Calculations on TaZrN in P31m with PBE yield a density of states within about 0.4 eV of the Fermi energy of 0.455 states/eV per atom.

Calculations on a neutral selenium monovacancy (v_Se) (site 2 of 4) in VCrP₂Se₈ in P1 (36-atom host supercell) with LDA yield a density of states within about 0.4 eV of the Fermi energy of 0.361 states/eV per atom, a spin polarization near the Fermi level of 74.12 %, a total spin moment per cell of 14.85 μB and a largest local magnetic moment (spin contribution) of 3.095 μB.